Crystal & Symmetry & Functional & Remark & Energy of mixing ΔE$_{mix}$ (reference states: InSe and GaSe, both in space group C2/m) [meV per atom] \\
\hline
ordered In$_{0.75}$Ga$_{0.25}$Se & P1, #1 & PBE+D3(BJ) & doubtful: the cell and its end members may not have kept one structure & 7.332 \\